Q: What does RPBE against the same mixture relaxed again give for TiNb12Sn3 (space group Pmmm) (compare: mixture)?
A: The energy in RPBE above the mixture of its competing phases is -1 meV per atom.